Simulation summary

Crystal & Space group & System & Theory & out-of-plane strain normal to (0001) [%] \\
\hline
NbWO₄ & P6̄m2 & under biaxial strain of +0.5% in the (0001) plane & PBE+D3(BJ) & -0.221 \\